Simulation summary

L12 MnNi₃, Cr_Ni defect, 1 out of 24 by PBEsol (remark: doubtful) -> density of states within about 0.4 eV of the Fermi level 1.069 states/eV per atom, spin polarisation near the Fermi level 14.32 %, net spin moment of the cell 32.69 μB, largest spin moment on one atom 3.042 μB
Pd2CuAs (Fm-3m), Li substituting for Cu, 1 in 8 by r2SCAN+SOC -> density of states within about 0.4 eV of the Fermi level 0.401 states/eV per atom
Ni₇Sn (P6̄m2), Pt_Ni defect (site 1 of 3), 1 out of 21 by r2SCAN -> density of states within about 0.4 eV of the Fermi level 1.110 states/eV per atom, spin polarisation near the Fermi level -59.94 %, net spin moment of the cell 10.47 μB, largest spin moment on one atom 0.807 μB
LaGa₃ (C2/m), Al_Ga defect (site 3 of 3), 1 out of 24 by r2SCAN -> density of states within about 0.4 eV of the Fermi level 0.255 states/eV per atom
LaYGe₃ (C2/c), Ca_Y defect, 1 out of 6 by PBEsol -> density of states within about 0.4 eV of the Fermi level 0.512 states/eV per atom
Y5Ru2Au (Fmmm), Ag substituting for Au, 1 in 4 by PBEsol -> density of states within about 0.4 eV of the Fermi level 0.802 states/eV per atom
FeIr₃ (Pm3̄m), Pt_Ir defect, dopant: Pt, 16.7% by r2SCAN (remark: doubtful) -> density of states within about 0.4 eV of the Fermi level 0.793 states/eV per atom, largest spin moment on one atom 3.343 μB
In₇N₆As (P1), O_N defect (site 3 of 6), 1 out of 12 by r2SCAN -> density of states within about 0.4 eV of the Fermi level 0.080 states/eV per atom